Formula & Symmetry & Case & Method & Remark & Result \\
\hline
CdZnSSe & R3m & point defect V$_\text{Cd}^{0}$, calculated in a cell of 28 atoms & DFT (PBEsol) & - & average outward relaxation of the first-neighbor shell around the defect -0.196 Å; maximum displacement of a host atom from its unrelaxed position 0.223 Å \\
Y$_2$Pd$_2$Pb & P4/mbm & - & rev-vdW-DF2 & doubtful: it includes the strain energy of another functional's geometry & heat of formation -0.86 eV per atom \\
TaGeSi & P3212 & (0001) surface, 6.6 Å film & DFT (PBEsol) & - & work function φ 4.32 eV \\
tantalum digermanide (0001) & P6$_2$22 & 11.4 Å thick film & rSCAN & - & work function φ 4.48 eV \\
phenacite-type trigermanium tetranitride (0001) & - & 7.7 Å thick film & DFT (r2SCAN) & - & mean NN distance 1.794 Å; z$_{max}$ − z$_{min}$ of the slab's atomic positions 6.818 Å; min. internuclear distance 1.721 Å \\
SnGe$_2$ (10-11) & P-3m1 & H-terminated 10.5 Å slab & DFT (PBE) & - & work function φ 4.19 eV \\
Ag$_4$BrClI$_2$ & I4mm & 2D slab, 2-layer slab & MACE-MPA-0+D3(BJ) (machine-learned potential) & - & energy of cleavage 0.30 J/m^2 \\
CdTeMoO$_6$ & P-42$_1$m & 2D slab, 2-layer slab & r2SCAN+D3(BJ)-ATM & - & valence band maximum below the vacuum level 8.30 eV \\
Mg$_3$Zn$_3$TeSe$_5$ & P31m & - & DFT (PBEsol) & - & CBM effective mass 0.12 m₀ \\
W$_4$Ta$_3$Mo & Pm & - & DFT (r2SCAN) & - & average DOS within approximately ±0.4 eV of the Fermi level 0.749 states/eV per atom; energy relative to the composition-weighted average of WMo and WTa in their Ama2 forms 3.940 meV atom⁻¹ \\
rhombohedral divanadium trioxide (0001) & - & 9.5 Å thick film & DFT (PBEsol) & doubtful & maximum site-projected spin moment 1.161 μB \\
Mo$_3$WGe$_4$Si$_4$ & I4mm & - & AM05 & doubtful: it includes the strain energy of another functional's geometry & heat of formation -0.39 eV per atom \\
InGaN$_2$ & - & thin (11-20)-oriented layer, thickness t ≈ 8 Å (ordered-cell indices), Y substitution at the outermost In sites & DFT (PBEsol) & - & conduction band minimum below the vacuum level 2.10 eV \\
wurtzite GaN & P63mc & neutral N vacancy, 36-atom cell & DFT (PBEsol) & doubtful & total spin moment m$_s$ of the cell 0.408 μB; maximum site-projected spin moment 0.012 μB \\
SnSi & F-43m & B substituting for Sn, 1 in 16 & DFT (PBEsol) & - & lattice parameter a 5.896 Å; average distance from the dopant site to its 4 nearest neighbors 2.084 Å; change in cell volume per atom -4.774 % \\
Sn$_3$Ge$_3$N$_8$ & R-3m & point defect Li$_\text{i}^{0}$, 28-atom cell, chemical potentials of the pure elements & TPSS & doubtful: it includes the strain energy of another functional's geometry & ΔE$_f$ 1.01 eV \\